First-principles data

1. rocksalt MnO: BLYP highest Γ-point phonon frequency including LO-TO splitting 413 cm⁻¹, νLO(Γ) 413 cm⁻¹ [measured: zone-centre LO phonon 552 cm⁻¹ (infrared reflectivity oscillator fit)]
2. RuO2 in P42/mnm: vdW-DF2 (remark: the same as without the splitting, since it is a metal in vdW-DF2) highest Γ-point phonon frequency including LO-TO splitting 640 cm⁻¹